Within DD-r2SCAN, Hf-site Ru in m-HfO2 (total spin moment of 2 μB in the +2 charge state and 3 μB in the +1 charge state) (remark: a lower electronic state was found; such values missed their lab check) is found to have an Eem for electron capture at q = +2 (vertical, if radiative) of 4.40 eV.